DFT results

Task: estimate the r2SCAN+rVV10 result for the band of the N-C stretch of CH2 bonded to C and N (mixed with the N-C stretch of CH3 bonded to N; the highest in wavenumber of 3 such; one mode per cell) at the reacting site before the step O-H* + O-Hf(NEtMe)3* → (O)2Hf(NEtMe)2* + HNEtMe (earlier: Hf(NEtMe)4 binds at O-H and loses NEtMe as HNEtMe) on amorphous SiO₂ surface model (OH coverage = 4.1 nm⁻²) (1.5 nm² surface cell) (remark: one small patch, and a learned potential made the glass).
Answer: mean bond length ⟨r⟩ of the stretching bonds 1.458 Å, Cartesian interatomic force constant along the bond 18.5 eV/Å² and contrib. of named motion to band 29 %

Q: What does PBEsol give for the band of the Ir-O stretch of O bonded to Ir and Mo (2 modes per cell) at the reacting site before the step MoO2Cl* → MoO2* + Cl* (earlier: MoO2Cl2 dissociates at its bond to Cl) on Ir(111) with no preadsorbed species (1.0 nm² surface cell)?
A: The mean bond length ⟨r⟩ of the stretching bonds is 2.098 Å.

Task: estimate the PBEsol result for the band of the Si-H stretch of SiH bonded to three Si (one mode per cell) at the reacting site after the step SiH3Cl(g) → SiH2Cl* + H* (at neighbouring atoms of two dimers in one row (bare Si and bare Ge)) on bare Si(001)-2×1 (2.4 nm² surface cell) (remark: the product may have lower forms).
Answer: mean bond length ⟨r⟩ of the stretching bonds 1.508 Å

Q: What does PBEsol give for the band of the Mo-N stretch of NH bonded to two Hf and Mo (mixed with the skeletal bend at Hf bonded to N and five O; one mode per cell) at the reacting site after the step N-H* + MoO2Cl2 → N-MoO2Cl* + HCl on aminated monoclinic HfO2(001), with 3.8 bridging NH2 and 3.8 bridging OH per nm² (1.1 nm² cell) (remark: the product may have lower forms)?
A: The mean bond length ⟨r⟩ of the stretching bonds is 2.062 Å.

Task: estimate the rev-vdW-DF2 result for the band of the Si-N stretch of NH2 bonded to Si (2 modes per cell) at the reacting site before the step N-H* + SiMe3Cl → N-SiMe2Cl* + CH4 on β-Si₃N₄(0001) with 6.0 NH₂/nm² and 6.0 NH/nm² (1.5 nm² surface cell).
Answer: mean bond length ⟨r⟩ of the stretching bonds 1.741 Å

Task: estimate the rev-vdW-DF2 result for the band of the antisymmetric C-H stretch of CH3 bonded to N (2 modes per cell) at the reacting site before the step NMe2* → MeN=CH2* + H* (earlier: NMe2 is adsorbed alone) on Ru(0001) with no preadsorbed species (1.0 nm² surface cell).
Answer: mean bond length ⟨r⟩ of the stretching bonds 1.107 Å

Q: What does rev-vdW-DF2 give for the band of the Si-H stretch of SiH3 bonded to O (the 3rd highest in wavenumber of 3 such; one mode per cell) at the reacting site before the step O-SiH3* + H2O → O-SiH2(OH)* + H2 (earlier: SiH3(NiPr2) binds at O-H and loses NiPr2 as HNiPr2) on amorphous InGaZnO₄ surface model (OH coverage = 6.9 nm⁻²) (1.2 nm² surface cell) (remark: one small patch, and a learned potential made the glass)?
A: The mean bond length ⟨r⟩ of the stretching bonds is 1.508 Å.